{"formula": "Sr3Sc4O9", "sg": "R3", "xc": "r²SCAN", "remark": "without LO-TO splitting", "ω_max(Γ) [cm-1]": 732}
{"formula": "BaTaSbO6", "sg": "P-31c", "xc": "r²SCAN", "remark": "without LO-TO splitting", "ω_max(Γ) [cm-1]": 735}
{"formula": "bismuth zinc oxyborate", "sg": "Pba2", "xc": "r²SCAN", "remark": "without LO-TO splitting", "ω_max(Γ) [cm-1]": 1379}
{"formula": "Ba4InIrO8", "sg": "Cmmm", "xc": "r²SCAN", "remark": "without LO-TO splitting", "ω_max(Γ) [cm-1]": 715}
{"formula": "ScGa", "sg": "Cmcm", "xc": "r²SCAN", "remark": "without LO-TO splitting", "ω_max(Γ) [cm-1]": 241}
{"formula": "SrSnTeO6", "sg": "P312", "xc": "r²SCAN", "remark": "without LO-TO splitting", "ω_max(Γ) [cm-1]": 686}
{"formula": "C4H6DyFO6", "sg": "C2/m", "xc": "r2SCAN+rVV10", "remark": "has imaginary modes; without LO-TO splitting", "ω_max(Γ) [cm-1]": 3527}
{"formula": "SrGe2", "sg": "Pnma", "xc": "r²SCAN", "remark": "without LO-TO splitting", "ω_max(Γ) [cm-1]": 290}